DFT results

Compound	Symmetry	Case	Theory	Mean atomic volume [Å3/atom]
VNiC	P4/nmm	-	DFT-r2SCAN	9.8
rhombohedral Ag2CoGe2Te5	R-3m, rhombohedral	-	r2SCAN+rVV10	25.1
monoclinic Sn2VO6	C2/m, monoclinic	-	r2SCAN+U+rVV10	12.2
InCrS2	P63/mmc	-	DFT-r2SCAN	19.9
CuCrO4	Cmcm	-	DFT-r2SCAN	11.6
Ti4GaB6	Pmmm	-	DFT-r2SCAN	9.7
triclinic MgPO4	P-1, triclinic	non-spin-polarized	r2SCAN+U	11.3
orthorhombic Sr2MnO3	Pca21, orthorhombic	-	r2SCANh	15.7
cubic Cu3Fe2W2O12	Pn-3, cubic	-	r2SCAN+U	10.7
monoclinic CoFe2In3AlO10	P2/m, monoclinic	-	r2SCAN+U	11.6
monoclinic BiMnO2F	Cm, monoclinic	-	r2SCAN+rVV10	14.8
monoclinic Na3SrCrW2ReO12	P2/c, monoclinic	-	r2SCAN+U	11.4
Cu3Mg2F8	P2/m	-	DFT-r2SCAN	12.1
monoclinic NiSc2O5	C2/m, monoclinic	-	r2SCAN+U	10.6
triclinic GaRuNbO6	P-1, triclinic	-	DFT-r2SCAN	10.8
HfWRu	I4/mmm	-	DFT-r2SCAN	16.5